DFT results

wurtzite-type ZnO with cadmium substituted on 16.7% of the cation sites (zero stress, single Zn$_{40}$Cd$_8$O$_{48}$ SQS, monodomain state) was studied in DFT (LDA) (remark: not checked against measurements; the gap is narrow, which makes responses unsure), where its piezoelectric constant e33 equals 1.39 C/m², its piezoelectric constant e31 equals -0.70 C/m², its piezoelectric constant e15 equals -0.55 C/m² and its piezoelectric constant e31,f of a clamped film equals -1.48 C/m².
Within DFT (LDA), wurtzite-structure GaN ((0001)-oriented film, ε = +3% (biaxial), monodomain) (remark: not checked against measurements) is found to have a piezoelectric constant e33 of 1.15 C/m², a piezoelectric constant e31 of -0.18 C/m², a piezoelectric constant e15 of -0.17 C/m² and a piezoelectric constant e31,f of a clamped film of -0.47 C/m².
Within DFT (r2SCAN), zinc- and titanium-codoped wurtzite AlN, with 16.7% and 16.7% of cation sites occupied, respectively ((0001) growth plane, -3% biaxial strain, one quasi-random Al$_{32}$Zn$_8$Ti$_8$N$_{48}$ simulation cell, free of domain walls) (remark: not checked against measurements) is found to have a piezoelectric constant e33 of 0.82 C/m², a piezoelectric constant e31 of -0.69 C/m², a piezoelectric constant e15 of -0.42 C/m² and a piezoelectric constant e31,f of a clamped film of -0.97 C/m².
magnesium- and tin-codoped wurtzite GaN, with 4.17% and 4.17% of cation sites occupied, respectively (zero stress, single Ga$_{44}$Mg$_2$Sn$_2$N$_{48}$ SQS, monodomain state) was studied in DFT (r2SCAN) (remark: not checked against measurements), where its piezoelectric constant e33 equals 0.80 C/m², its piezoelectric constant e31 equals -0.43 C/m², its piezoelectric constant e15 equals -0.30 C/m² and its piezoelectric constant e31,f of a clamped film equals -0.63 C/m².
ZrO$_2$:Mg (Pca2₁, 6.25% cation-site substitution, 3.12% of O sites vacant for charge balance) (stress-free, one Zr$_{30}$Mg$_2$O$_{62}$ SQS, monodomain, 1 = long axis, 3 = polarization direction with fluorite as the nonpolar reference) was studied in hybrid DFT (HSE06) (remark: not checked against measurements), where its piezoelectric constant e33 equals -0.65 C/m², its piezoelectric constant e31 equals -0.83 C/m², its piezoelectric constant e32 equals -1.32 C/m², its piezoelectric constant e15 equals -0.06 C/m² and its piezoelectric constant e24 equals 0.74 C/m².
wurtzite Al0.75Sc0.25N with Lu on 2.08% of the cation sites (stress-free, one quasi-random Al35Sc12LuN48 cell, single domain) was studied in DFT (LDA) (remark: not checked against measurements), where its piezoelectric constant e33 equals 2.48 C/m², its piezoelectric constant e31 equals -0.77 C/m², its piezoelectric constant e15 equals -0.30 C/m² and its piezoelectric constant e31,f of a clamped film equals -2.26 C/m².
Within DFT (LDA), ZrO$_2$:Ca (Pca2₁, 3.12% cation-site substitution, 1.56% of O sites vacant for charge balance) (biaxially strained (-2%) (001) film, one Zr$_{31}$CaO$_{63}$ special quasi-random supercell, monodomain state, direction 1 the long axis and direction 3 the polar axis, with P measured from fluorite) (remark: not checked against measurements; functionals disagree widely) is found to have a piezoelectric constant e33 of -1.09 C/m².
Pca2_1 Hf$_{0.5}$Zr$_{0.5}$O$_2$:V with 12.5% V and 3.12% charge-compensating vacancies, both on the cation sublattice (stress-free, one Zr$_{14}$Hf$_{13}$V$_4$O$_{64}$ SQS, monodomain, 1 = long axis, 3 = polarization direction with fluorite as the nonpolar reference) was studied in DFT (r2SCAN) (remark: not checked against measurements; the polar phase is strongly distorted), where its piezoelectric constant e33 equals -2.25 C/m², its piezoelectric constant e31 equals -3.16 C/m², its piezoelectric constant e32 equals -1.69 C/m², its piezoelectric constant e15 equals -0.37 C/m² and its piezoelectric constant e24 equals 0.32 C/m².
Within DFT (LDA), wurtzite AlN with Mg on 4.17% of the cation sites and Sn on 4.17% of the cation sites (stress-free, one quasi-random Al44Mg2Sn2N48 cell, single domain) (remark: not checked against measurements) is found to have a piezoelectric constant e33 of 1.66 C/m², a piezoelectric constant e31 of -0.67 C/m², a piezoelectric constant e15 of -0.38 C/m² and a piezoelectric constant e31,f of a clamped film of -1.20 C/m².
Within r²SCAN+rVV10, polar orthorhombic (Pca21) ZrO2 with uncompensated vacancies on 6.25% of the O sites (stress-free, Zr32O60 cell, single domain, axis 1 the long one and 3 along the polarization as counted from fluorite) (remark: not checked against measurements) is found to have a piezoelectric constant e33 of -2.48 C/m², a piezoelectric constant e31 of -1.33 C/m², a piezoelectric constant e32 of -1.76 C/m², a piezoelectric constant e15 of -0.19 C/m² and a piezoelectric constant e24 of 0.68 C/m².
w-Al$_{0.67}$Sc$_{0.33}$N:(Be,O) with Be substituting 2.08% of cations and O substituting 2.08% of anions (zero stress, single Al$_{31}$Sc$_{16}$BeN$_{47}$O SQS, monodomain state) was studied in hybrid DFT (HSE06) (remark: not checked against measurements), where its piezoelectric constant e33 equals 2.57 C/m², its piezoelectric constant e31 equals -0.69 C/m², its piezoelectric constant e15 equals -0.22 C/m² and its piezoelectric constant e31,f of a clamped film equals -2.32 C/m².
wurtzite-type AlN with scandium substituted on 33.3% of the cation sites ((0001) growth plane, -3% biaxial strain, one quasi-random Al$_{32}$Sc$_{16}$N$_{48}$ simulation cell, free of domain walls) was studied in DFT (PBEsol) (remark: not checked against measurements), where its piezoelectric constant e33 equals 1.56 C/m², its piezoelectric constant e31 equals -0.79 C/m², its piezoelectric constant e15 equals -0.48 C/m² and its piezoelectric constant e31,f of a clamped film equals -1.58 C/m².